compound	symmetry	system	functional	remark	result
trigonal Sc3UCo6Ge2 (scandium uranium cobalt germanide)	P3m1	(0001) biaxial strain, ε = +1%	r2SCAN	-	density of states N(E) averaged over approximately EF ± 0.4 eV 0.944 states/eV per atom; energy difference ΔE with respect to the unstrained lattice 2.429 meV per atom; mean biaxial stress (tension positive) 2.652 GPa
ScAu	Pm-3m	-	r2SCAN	without LO-TO splitting	highest optical phonon frequency at Γ 146 cm⁻¹
orthorhombic CrMnSb2O8	Cmmm	[010]–[100] shear strain: +2.25%	PBEsol	-	calculated band-gap energy 0.00 eV
triclinic C12H10Cl2ZnN2O4	P-1	-	r²SCAN+D3(BJ)	doubtful	hole effective mass (harmonic mean over directions) 1.512 m_e
Ti8NiHg3	P4/mmm	-	HISS	-	calculated band-gap energy 0.00 eV
RbK2Cu3P2	R-3m	+1.5% uniaxial strain along [11-20]	r²SCAN+rVV10	doubtful	effective mass of electrons 0.40 m_e
trigonal Pt2Mg3 intermetallic	P-3m1	-	HSE12s	-	V/N 18.4 Å3/atom
cubic MoCo4Pt intermetallic	F-43m	-	PBEsol	-	C44 130.4 GPa; maximum atom-resolved spin moment 0.768 Bohr magnetons; spin-orbit-induced magnetic anisotropy energy (positive for an easy axis) 0.000 meV per atom; MCA energy density (+ easy axis, − easy plane) 0.000 MJ/m³; element-resolved orbital moment for the most magnetic element 0.034 Bohr magnetons; Poisson's ratio (Voigt–Reuss–Hill average) 0.289